First-principles data

compound, system, method, remark, result
"one B atom on free-standing monolayer h-BN with a 21.8° tilt boundary of pentagons and heptagons, with B-B bonds", "the relaxed defect's two sides differ, and one is called the upper", rev-vdW-DF2 on r²SCAN+rVV10 geometries, "r2SCAN+rVV10 missed the one such barrier measured; bonds of the sheet break open; the top is no saddle, but the path's highest minimum; changing places with one of the sheet's atoms may be far easier; partly strain, at r2SCAN+rVV10's lattice constant", relative energy ΔE at the permeation TS (vs. free atom) -2.05 eV; ETS for crossing the sheet vs an adatom on the pristine sheet -1.39 eV
one Ta adatom on freestanding perfect 1H-MoS₂ monolayer with the in-plane lattice expanded by 2% biaxially, -, HSE06+rVV10 on r²SCAN+rVV10 geometries, the same calculation in r2SCAN+rVV10 missed its lab check, "ETS (through-sheet penetration, free atom = 0) -3.56 eV"
one Mg atom on free-standing pristine monolayer GaS, -, RPBE on r²SCAN+rVV10 geometries, "the same calculation in r2SCAN+rVV10 missed its lab check; the highest hop lies on one face, not in the crossing", "ETS (through-sheet penetration, free atom = 0) 1.56 eV"